| compound | theory | remark | result |
|---|---|---|---|
| CH$_3$C(CH$_2$)OH(ads) → CH$_3$C(CH)OH(ads) + H(ads) on the Ir(211) surface | r2SCAN+rVV10//rev-vdW-DF2 | the same calculation in rev-vdW-DF2 missed its lab check | intrinsic activation energy of the surface step, from the adsorbed reactant 0.30 eV; energy of the activated complex relative to the reactant in the gas phase -2.17 eV |
| the reaction BH2N(CH3)2* → N(CH3)2* + BH2* on Mo(110) | RPBE//rev-vdW-DF2 | - | intrinsic activation energy of the surface step, from the adsorbed reactant 1.18 eV; energy of the activated complex relative to the reactant in the gas phase -0.17 eV |
| the reaction SiHI2* → SiI2* + H* on Si-terminated ZrSi2(021) (axes c < a < b) | RPBE//rev-vdW-DF2 | - | intrinsic activation energy of the surface step, from the adsorbed reactant 0.52 eV |
| reaction Ta(NH2)Cp(CO)* → TaCp(NH)(CO)* + H* on N-terminated ε-TaN(10-11) | optB88-vdW//rev-vdW-DF2 | the same calculation in rev-vdW-DF2 missed its lab check | intrinsic activation energy of the surface step, from the adsorbed reactant 1.09 eV |
| decomposition of chemisorbed or physisorbed CH$_3$NH to surface-bound CH$_3$N and H on Al/Ni-terminated NiAl(110) | RPBE//rev-vdW-DF2 | - | intrinsic activation energy of the surface step, from the adsorbed reactant 0.90 eV |
| F atom transfer from adsorbed AlH(CH$_3$)F to the Al-terminated Al$_3$Ta(110) surface, leaving AlH(CH$_3$)* | optB88-vdW//rev-vdW-DF2 | the same calculation in rev-vdW-DF2 missed its lab check; the top lies below the separated reactants or products | intrinsic activation energy of the surface step, from the adsorbed reactant 0.60 eV; energy of the activated complex relative to the reactant in the gas phase -1.40 eV |
| CH$_3$CH$_2$OH(ads) → CH$_3$CH$_2$O(ads) + H(ads) on the W(110) surface | RPBE//rev-vdW-DF2 | - | intrinsic activation energy of the surface step, from the adsorbed reactant 0.45 eV; energy of the activated complex relative to the reactant in the gas phase 0.18 eV |
| PF$_2$(ads) → PF(ads) + F(ads) on the Ru(0001) surface | r2SCAN+rVV10//rev-vdW-DF2 | the same calculation in rev-vdW-DF2 missed its lab check | intrinsic activation energy of the surface step, from the adsorbed reactant 0.70 eV |
| hydrogen loss from adsorbed CH$_2$CH (CH$_2$CH* → CH$_2$C* + H*) on the Mo/Si-terminated (110) slab of tetragonal MoSi$_2$ | RPBE//rev-vdW-DF2 | - | intrinsic activation energy of the surface step, from the adsorbed reactant 0.71 eV |
| CH$_3$OH(ads) → CH$_3$O(ads) + H(ads) on the Rh(211) surface | RPBE//rev-vdW-DF2 | - | intrinsic activation energy of the surface step, from the adsorbed reactant 0.71 eV; energy of the activated complex relative to the reactant in the gas phase 0.51 eV |
| SiFI3* → SiFI2* + I* on the Si-terminated TaSi2(10-12) surface | rev-vdW-DF2 | this method missed its lab check | intrinsic activation energy of the surface step, from the adsorbed reactant 0.13 eV; energy of the activated complex relative to the reactant in the gas phase -0.53 eV |
| reaction Ti(N(CH3)2)Cl* → Ti(N(CH3)2)* + Cl* on N/Ti-terminated TiN(100) | optB88-vdW//rev-vdW-DF2 | the same calculation in rev-vdW-DF2 missed its lab check | intrinsic activation energy of the surface step, from the adsorbed reactant 1.58 eV |